DFT results

orthorhombic WAg (#67), (110) slab, d_slab = 10.3 Å by HSEsol => calculated band gap 0.00 eV